First-principles data

monoclinic Sc8FeCu2 (C2/m, No. 12), Fe(Cu)[0], 33-site supercell by r2SCAN → average outward relaxation of the first-neighbor shell around the defect -0.057 angstrom, maximum host-atom displacement Δr_max 0.107 angstrom
SrZn3Ga9 (P-1), neutral Ga vacancy (6-fold site), 26-atom cell by r2SCAN → average outward relaxation of the first-neighbor shell around the defect -0.083 angstrom, maximum host-atom displacement Δr_max 0.183 angstrom
tetragonal Tl6SI4 (P4/mnc, No. 128), V(Tl)[0] (site 2 of 2), 44-site supercell by r2SCAN → average outward relaxation of the first-neighbor shell around the defect 0.166 angstrom, maximum host-atom displacement Δr_max 0.202 angstrom
hexagonal TaFeB4 (P6/mmm, No. 191), Fe(Ta)[0], 24-site supercell by PBEsol → average outward relaxation of the first-neighbor shell around the defect -0.025 angstrom, maximum host-atom displacement Δr_max 0.025 angstrom